DFT results

Compound & Space group & System & Theory & Remark & Result \\
\hline
gallium monoxide & I4/mmm, No. 139 & - & DD-r²SCANH with spin-orbit coupling & - & DD-r2SCANH minimum direct gap minus fundamental gap 0.00 eV \\
Co2AlRh3Se2S6 & R-3m & - & r²SCAN+rVV10 & - & largest local moment 2.18 μ_B; spontaneous magnetization 0.00 T; energy gain of the FM state over the most stable alternative spin configuration -61 meV per magnetic atom \\
Y$_{4}$GaS$_{3}$ & I4/mmm, No. 139 & spin-orbit: if heavy & DFT (r2SCAN) & - & ρ$_{ph}$(300 K) along the best-conducting direction (r2SCAN, SOC-corrected where applicable) 23.45 μΩ·cm; resistivity along the most resistive direction divided by that along the least resistive (r²SCAN, any spin-orbit correction included) 1.11; phonon-limited resistivity at 77 K from the Ziman formula (r2SCAN, including any spin-orbit correction) 3.17 μΩ·cm; r2SCAN phonon-limited temperature coefficient of resistivity α at 300 K with any correction for spin-orbit coupling 0.374 % per K; Drude relaxation time at 300 K (r2SCAN, with any spin-orbit correction) 18.7 fs; r2SCAN plasma frequency 3.29 eV \\
zirconium dibromide & P6$_{3}$/mmc, No. 194 & temperature: 600, bands: hse06, carriers: electrons, doping: 19 & AMSET without the carriers' screening of phonons (r²SCAN's bands fitted to HSE06's, with spin-orbit coupling) & - & μ$_{n}$ at 600 K from AMSET 118 cm² V⁻¹ s⁻¹; AMSET electron mobility along the second-best axis at 600 K 117 cm² V⁻¹ s⁻¹; fraction of electron scattering due to polar phonons in the pure crystal at 600 K 46 %; polar optical phonon scattering rate of electrons in the pure crystal at 600 K 9.8 per ps; electron drift mobility μ computed using AMSET at a carrier density of 10¹⁹ cm⁻³ and 600 K 52 cm² V⁻¹ s⁻¹; n-type electrical conductivity from AMSET at a carrier density of 10¹⁹ cm⁻³ and T = 600 K 83 S/cm \\
MoBO3 & R-3c, rhombohedral & temperature: 300, grain: 20 & Boltzmann equation in r²SCAN+U & without scattering by spins & directionally averaged κ$_{L}$ at 300 K (BTE, r2SCAN+U) 37.52 W/m-K; κ$_{lat}$ along the lowest-conductivity axis (T = 300 K, BTE, r²SCAN+U) 34.35 W/m-K; κ$_{lat}$ anisotropy ratio (max/min) at 300 K from BTE calculations using r2SCAN with a Hubbard U correction 1.14; r2SCAN+U direction-averaged lattice thermal conductivity κ$_{L}$ for 20 nm grains at 300 K 9.1 W/m-K \\
Nb$_{3}$Se & P4$_{2}$/nbc, No. 133 & NM calculation & DFT (r2SCAN) & - & E$_{f}$ -0.35 eV/atom \\
Y$_{3}$BiMgSe$_{3}$ & Pm$\bar{3}$m, No. 221 & - & r²SCAN+rVV10 & - & crystallographic density D$_{x}$ 5.95 g/cm3; E$_{hull}$ (compound itself excluded from the hull) 146 meV/atom; atomization energy per atom 4.74 eV/atom; density of states at the Fermi energy 0.35 per eV per atom \\
LiAuGa$_{2}$Te$_{4}$ & P$\bar{4}$m2, No. 115 & - & r²SCAN+rVV10 & - & E$_{f}$ -0.44 eV/atom \\
CrGeO3 & P-31m & - & DFT (r2SCAN) & - & G 59 GPa; E-modulus 155 GPa \\
Mg$_{4}$PdCu & I422, No. 97 & - & DFT (r2SCAN) & - & K$_{0}$ 65 GPa \\
Ba$_{2}$CuTe$_{4}$ & P$\bar{4}$m2, No. 115 & wavelength: 633, thickness: 10 & r²SCAN, from the optical spectrum & - & Drude plasma energy ħω_p 4.30 eV \\
calcium digermanide & P$\bar{3}$m1, No. 164 & - & r²SCAN, from the Fermi surface & - & mean free-carrier plasma frequency ω$_{pl}$ 1.74 eV \\